Computed values

We ran DFT (r2SCAN) on an ordered alloy with P on 1 of 8 As sites in GaAs (F-43m) (neutral Ga8As7P cell of symmetry F-43m, in shear on (111) along [11-2], other stresses relaxed) and found that its distance between the Ga-As neighbours that the load stretches most (at 17.5% shear strain) is 2.494 Å, its distance between the Ga-As neighbours that the load stretches most (at 21% shear strain) is 2.505 Å, its distance between the Ga-As neighbours that the load stretches most (at 24.5% shear strain) is 2.520 Å, its distance between the Ga-As neighbours that the load stretches most (at 28% shear strain) is 2.535 Å, its distance between the Ga-As neighbours that the load stretches most (at 31.5% shear strain) is 2.553 Å and its distance between the Ga-As neighbours that the load stretches most (at 35% shear strain) is 2.569 Å.